Calculated properties

At the r²SCAN+rVV10 level, Ge3SbSe6 (P21/m) shows a states at Fermi level with spin-orbit coupling of 0.18 per eV per atom. At the r2SCAN level, Fr2TlF4 (I4/mmm) shows a states at Fermi level with spin-orbit coupling of 0.16 per eV per atom. At the r2SCAN level, La$_2$PtSi$_2$ (C2/m) shows a states at Fermi level with spin-orbit coupling of 0.61 per eV per atom and a cohesive energy with spin-orbit coupling of 5.44 eV/atom. According to r2SCAN, V6NiIr5 (P2/m) has a states at Fermi level with spin-orbit coupling of 0.80 per eV per atom and a cohesive energy with spin-orbit coupling of 5.86 eV/atom. According to r²SCAN+U, Ac$_2$MnScO$_6$ (P4/mmm) has a states at Fermi level with spin-orbit coupling of 0.06 per eV per atom. According to r2SCAN, Ca$_3$AuGa$_3$Ge$_2$ (P$\bar{6}$2m) has a states at Fermi level with spin-orbit coupling of 0.17 per eV per atom. According to r2SCAN, Hf$_6$RuZn$_5$ (Cmmm) has a states at Fermi level with spin-orbit coupling of 0.18 per eV per atom and a cohesive energy with spin-orbit coupling of 4.46 eV/atom. At the r2SCAN level, La$_3$Pt$_4$Al$_7$ (C2/m) shows a states at Fermi level with spin-orbit coupling of 0.48 per eV per atom and a cohesive energy with spin-orbit coupling of 5.10 eV/atom. At the r²SCAN+rVV10 level, AgSb$_3$ (R$\bar{3}$m) shows a states at Fermi level with spin-orbit coupling of 0.47 per eV per atom. At the r2SCAN level, HfTiN2 (P63/mmc) shows a states at Fermi level with spin-orbit coupling of 0.03 per eV per atom and a cohesive energy with spin-orbit coupling of 6.94 eV/atom. According to r2SCAN, NaHg$_6$F$_{12}$ (R$\bar{3}$) has a states at Fermi level with spin-orbit coupling of 0.08 per eV per atom. According to r2SCAN, HfCoRuGa (F$\bar{4}$3m) has a states at Fermi level with spin-orbit coupling of 0.08 per eV per atom. According to r2SCAN, LaPt$_3$Au$_2$ (P6/mmm) has a states at Fermi level with spin-orbit coupling of 0.47 per eV per atom. At the r2SCAN level, Hf$_3$Co$_2$Au (P4/mmm) shows a states at Fermi level with spin-orbit coupling of 0.62 per eV per atom. According to r2SCAN, MgWNi$_6$ (P4/mmm) has a states at Fermi level with spin-orbit coupling of 0.20 per eV per atom and a cohesive energy with spin-orbit coupling of 4.68 eV/atom. At the r2SCAN level, Zr$_5$Sb$_3$Se (P6$_3$/mcm) shows a states at Fermi level with spin-orbit coupling of 0.61 per eV per atom. According to r2SCAN, Pd3Au3InAl2 (P-62m) has a states at Fermi level with spin-orbit coupling of 0.22 per eV per atom. At the r²SCAN+rVV10 level, Ba$_2$InSbP (P2$_1$/m) shows a states at Fermi level with spin-orbit coupling of 0.52 per eV per atom. According to r2SCAN, Ba$_8$Pt$_2$AuIn (P2/m) has a states at Fermi level with spin-orbit coupling of 0.79 per eV per atom. At the r2SCAN level, Mg3Pt12Sb (P4/mmm) shows a states at Fermi level with spin-orbit coupling of 0.76 per eV per atom. According to r2SCAN, HfZrSb (Pnma) has a states at Fermi level with spin-orbit coupling of 0.75 per eV per atom. At the r2SCAN level, Th$_3$VN$_6$ (Cmc2$_1$) shows a states at Fermi level with spin-orbit coupling of 0.38 per eV per atom. At the r2SCAN level, Pd7InBi2Te2 (I4/mmm) shows a states at Fermi level with spin-orbit coupling of 0.33 per eV per atom. At the r2SCAN level, Ag$_2$Sn$_2$Bi (P4/mbm) shows a states at Fermi level with spin-orbit coupling of 0.41 per eV per atom.